B2MgN4Si (I-42m); HISS; calculated smallest direct gap: 5.106 eV
In3N7Sc4 (R-3m); DD-PBE0+SOC; calculated smallest direct gap: 1.712 eV
magnesite (CMgO3) (R-3c), -1.5% uniaxial strain along [1-100]; optB88-vdW; calculated smallest direct gap: 5.666 eV
S2Ti (Pbca); r²SCAN; calculated smallest direct gap: 0.606 eV
MgSe (P42/mnm); HSE; calculated smallest direct gap: 3.624 eV; vs measured: MgSe (zincblende, F-43m): band gap 4.0 eV
GaAl4P5 (I-4), -0.8% biaxial strain in the (001) plane; HSE; calculated smallest direct gap: 2.710 eV
Bi3O2S3 (I4/mmm), +1.6% biaxial strain in the (001) plane; HSE06+D3(BJ); calculated smallest direct gap: 0.753 eV; energy relative to the unstrained cell: 6.775 meV/atom; mean in-plane stress, positive in tension: 3.364 GPa
Sr2AgSb (R-3m); TPSSh (remark: doubtful: the step to a band edge, which was taken from another method's bands, may not hold here); calculated smallest direct gap: 0.450 eV